Computed values

[LAK] Ga4N3As in P3m1, trigonal: average DOS within approximately ±0.4 eV of the Fermi level = 0.071 states/eV per atom
[PET-OMat-S+D3(BJ) (machine-learned potential)] LuY2Ni3Sb3 in P3m1, trigonal: atomic volume = 20 Å³/atom
[DFT-r2SCAN] W2Mo(110) in Cmme, orthorhombic, 5.1 Å slab: average DOS within approximately ±0.2 eV of the Fermi level = 0.883 states/eV per atom
[DFT-PBE] YLuAsBi in R3m: average DOS within approximately ±0.4 eV of the Fermi level = 0.212 states/eV per atom
[PET-OMat-S (machine-learned potential)] MnNiP in P-62m, hexagonal, As atom occupying a P lattice site (next to 6 Mn and 3 Ni), 1 of 9 replaced: energy of substitution = 1.0 eV
[SevenNet-0 (machine-learned potential)] GeSi2N4 in Imma, neutral Si-on-Ge antisite, 28-atom cell, from the pure elements: energy of formation = -2.6 eV
[DFT-PBEsol] SiO2(010) in Cc, monoclinic, 13.1 Å slab: γ_surf = 1.9 J/m^2 [expt.: SiO2 (amorphous): mean surface energy 0.27 J/m² (surface enthalpy)]
[DFT (LDA)] MnNiCl2Br2 in C2/m, monoclinic, 2D sheet, 2 layers thick: highest spin moment of any atom = 4.477 μB
[r²SCAN+D3(BJ)] ZrScHg6 in P-6m2 (remark: doubtful: it includes the strain energy of another functional's geometry): E_form = -0.2 eV atom⁻¹
[PBE+D3(BJ)] β-TiCl3, neutral Ti vacancy defect, supercell size: 24 atoms: average nearest-neighbor outward relaxation at the defect site = 0.046 Å, largest displacement magnitude among host-lattice atoms = 0.361 Å
[DFT-r2SCAN] Sc2S2Se in I-4m2, tetragonal: atomic volume = 24 Å³/atom
[DFT-r2SCAN] GeC7 in P-43m, Si substituting for Ge, 1 in 8: energy of substitution = -2.3 eV
[DFT (LDA)] ScAlO3 in R-3, rhombohedral: G_VRH = 105.2 GPa, isotropic Young's modulus in the Voigt–Reuss–Hill (VRH) scheme = 272.8 GPa, elastic modulus C11 = 387.6 GPa, elastic modulus C12 = 184.8 GPa, elastic modulus C13 = 134.0 GPa, elastic modulus C33 = 342.1 GPa [expt.: ScAlO3 (perovskite, Pnma): shear modulus 140 GPa (isotropic aggregate)]
[DFT-PBEsol] hexagonal ZnTe(11-20) in P63mc, hexagonal, 8.7 Å slab (remark: doubtful: it includes the strain energy of another functional's geometry): γ_surf = 0.3 J/m^2 [expt.: ZnTe (F-43m): surface energy 0.56 J/m² ((110) face, fracture energy, fracture experiments)]
[DFT-PBEsol] CaIn(100) in I4/mmm, tetragonal, 7.3 Å slab: average nearest-neighbor distance ⟨dNN⟩ = 3.143 Å, film thickness t from the outermost nuclear positions = 6.570 Å, shortest interatomic distance = 2.973 Å
[MACE-MPA-0 (machine-learned potential)] Ba2TiNbO6 in P4/mmm, tetragonal, neutral native Ba interstitial, 30-atom host supercell, chemical potentials taken from the elemental phases: energy of formation = 11.1 eV
[DFT-PBE] rock-salt CeS: cell parameter a = 5.687 Å, D_calc = 6.216 g/cm3, average nearest-neighbor distance ⟨dNN⟩ = 2.844 Å, shortest interatomic distance = 2.844 Å [expt.: a = 5.78 Å (NaCl type), density 5.88 g/cm³ (293 K)]
[LAK] NaAsF6, thin film exposing the (001) face, ≈8-Å-thick layer, indices in the ordered crystal's lattice basis: IP = 10.5 eV
[PET-OMat-S (machine-learned potential)] SiGe in P21/m, neutral Ge interstitial, under +2% of biaxial strain in the (001) plane ({110} on the underlying cubic axes), 64-atom cell, Ge-rich: energy of formation = 3.3 eV
[DFT-r2SCAN] pyrite-type PtSb2, neutral N interstitial, 24-atom cell, Sb-rich growth conditions: energy of formation = 3.7 eV
[PET-OMat-S (machine-learned potential)] ordered Ni2Ge0.5Si0.5(100) in Pmn21, orthorhombic, 5.6 Å slab: γ_surf = 1.8 J/m^2
[DFT-PBE] tetragonal BaO2 in I4/mmm, tetragonal: cell parameter a = 3.835 Å, unit-cell parameter c = 6.918 Å [expt.: a = 3.806, c = 6.841 Å (C11)]
[DFT-PBE] InSbTe3 in R3m (remark: doubtful): average DOS within approximately ±0.2 eV of the Fermi level = 0.175 states/eV per atom
[optB88-vdW] Cd5HgS2Se4 in P3m1, trigonal, neutral S vacancy defect (next to 4 Cd), 36-atom host supercell, chemical potentials taken from the elemental phases (remark: doubtful: it includes the strain energy of another functional's geometry): energy of formation = 2.8 eV